First-principles data

| Compound | Symmetry | Theory | Modulus of rigidity [GPa] | Young's modulus [GPa] | measured |
|---|---|---|---|---|---|
| CoSn3 | Cmce | r2SCAN | 47 | 108 | CoSn3 (phase not stated): Young's modulus 98 GPa |
| GaTa | Cmcm, No. 63 | r2SCAN+rVV10 | 82 | 214 | - |
| Ba3MgTa2O9 | P63/mmc | r2SCAN | 62 | 158 | - |
| In6PtBa | P4/mmm, No. 123 | r2SCAN | 27 | 69 | - |
| Sc3CS2 | Immm, No. 71 | r2SCAN | 87 | 210 | - |
| Ti5GeSb2 | I4/mcm, No. 140 | r2SCAN | 71 | 180 | - |
| Hf4InN3 | P6_3/mmc, No. 194 | r2SCAN | 122 | 303 | - |
| MoHf5Ba24O36 | P-3, No. 147 | r2SCAN | 39 | 101 | - |
| GaCu3Te4 | Pmn2_1, No. 31 | r2SCAN+rVV10 | 16 | 44 | - |
| Mg3Al2Si3O12 | Ia-3d | r2SCAN | 94 | 239 | shear modulus 89.6 GPa (pyrope, 298 K, Voigt-Reuss-Hill average) |
| PbInBa | P6_3/mmc, No. 194 | r2SCAN+rVV10 | 22 | 54 | - |
| AlNaTe2 | I-42d, No. 122 | r2SCAN | 8 | 21 | - |
| Y2NS | R-3m, No. 166 | r2SCAN | 84 | 207 | - |
| InAsSe | P2_1/m, No. 11 | r2SCAN+rVV10 | 20 | 49 | - |
| InWO4 | P-1 | r2SCAN | 77 | 204 | - |
| HgSc4S2 | Cmcm, No. 63 | r2SCAN | 46 | 118 | - |